First-principles data

According to transition-state theory on rev-vdW-DF2//r²SCAN+rVV10, the reaction [C6H6N]* + WCl5 → Cl* + [C6H6N]WCl4 at a full inhibitor layer of aniline (bound by aniline → C6H6N* + ½ H2; 4.5 per nm²) on clean (100)-oriented TiN surface (A = 1.78 nm², P = 10 Pa) (remark: not checked against measurements; from a constrained structure, not a true saddle; in the adsorbed product the ligand only bridges to the surface; its electronic state is in doubt; the adsorbed precursor is ionized, so this holds only at about one per cell; the separated products may be too high; the top may be a constrained point on the way into the layer; with estimated vibrations) has a log10(r_net / s⁻¹) per site at 250 °C, competing reactions neglected of -16.1, a log10(r_net / s⁻¹) per site at 400 °C, competing reactions neglected of -13.0 and a log10(r_net / s⁻¹) per site at 550 °C, competing reactions neglected of -11.1.
At the transition-state theory on optB88-vdW//r²SCAN+rVV10 level, the reaction RuO4 → RuO3* + O* at a full inhibitor layer of butyltrihydroxysilane (bound by Si(nBu)(OH)3 → SiC4H11O3* + ½ H2; 5.1 per nm²) on bare Ru(0001) (1.57 nm² cell, gas at 10 Pa) (remark: not checked against measurements; from a constrained structure, not a true saddle; with estimated vibrations) shows a log10 of the reactive uptake coefficient at 250 °C of 0.0.
At the ωB97M-V//r²SCAN+rVV10 level, the reaction O-H* + Hf(MeCp)2Me(OMe) → O-Hf(MeCp)2(OMe)* + CH4 (Hf(MeCp)2Me(OMe) = methoxo(methyl)bis(methylcyclopentadienyl)hafnium) at a full inhibitor layer of ethanol (bound by EtOH + OH* → C2H5O* + H2O; 5.9 per nm²) on a-HfO2 with a surface OH coverage of 6.7 per nm² (surface cell area 1.19 nm²) (remark: not checked against measurements; a surface atom is drawn up, over an unknown barrier; one patch of a glass that a learned potential made) shows an energy change of reaction from isolated reactants to adsorbed products of -0.17 eV and an E(separated products) − E(separated reactants) of 0.06 eV.
At the transition-state theory on r²SCAN+rVV10 level, the reaction AlHMe2 → AlHMe* + Me* (AlHMe2 = hydridodimethylaluminium) at a full inhibitor layer of butanethiol (bound by BuSH → C4H9S* + ½ H2; 6.1 per nm²) on Cu (111), bare (A = 1.48 nm², P = 10 Pa) (remark: not checked against measurements; from a constrained structure, not a true saddle; the inhibitors move aside, over an unknown barrier; the product can fall back, so it assumes a further step that takes 1 s; the top may be a constrained point on the way into the layer; with estimated vibrations) shows a log10(r_net / s⁻¹) per site at 150 °C, competing reactions neglected of -21.1, a log10(r_net / s⁻¹) per site at 250 °C, competing reactions neglected of -19.4 and a log10(r_net / s⁻¹) per site at 350 °C, competing reactions neglected of -18.2.
According to optB88-vdW//r²SCAN+rVV10, the reaction HfCp(OMe)3 → C8H13HfO3* + H* (by C-H scission; HfCp(OMe)3 = (cyclopentadienyl)trimethoxohafnium) at a full inhibitor layer of butanethiol (bound by BuSH → C4H9S* + ½ H2; 6.1 per nm²), less one molecule per cell, on W (110), bare (surface cell area 1.48 nm²) (remark: not checked against measurements; the inhibitors move aside, over an unknown barrier; the reference layer relaxed to a lower form) has an energy change of reaction from isolated reactants to adsorbed products of 0.54 eV.
At the transition-state theory on r²SCAN+rVV10 level, the reaction O-[C3H9Si]* + Ir(MeCp)(chd) → O-Ir(chd)* + [C3H9Si]MeCp (Ir(MeCp)(chd) = (1,3-cyclohexadiene)(methylcyclopentadienyl)iridium) at a full inhibitor layer of (dimethylamino)trimethylsilane (bound by SiMe3(NMe2) + H* → SiC3H9* + C2H7N; 2.8 per nm²), less one molecule per cell, on a-SiO2 with a surface OH coverage of 4.1 per nm² (A = 1.45 nm², P = 10 Pa) (remark: not checked against measurements; from a constrained structure, not a true saddle; one patch of a glass that a learned potential made; the slab has a lower form; with estimated vibrations) shows a log10 of the frequency factor for reaction of the adsorbed molecule in s⁻¹ at 250 °C of 12.7 and a log10 of the surface reaction rate constant relative to the adsorbed state, k in s⁻¹, T = 250 °C of -19.8.